DFT results

- PbBeF4 [P4/n]: r²SCAN+rVV10 enthalpy of formation -3.1 eV per atom
- K2CoPdF6 [R32]: r²SCAN+U enthalpy of formation -2.4 eV per atom
- InLaSr2S4 [Cmmm]: r²SCAN+rVV10 enthalpy of formation -2.0 eV per atom
- Cs3RbSn [R-3m]: DFT-r2SCAN enthalpy of formation 0.0 eV per atom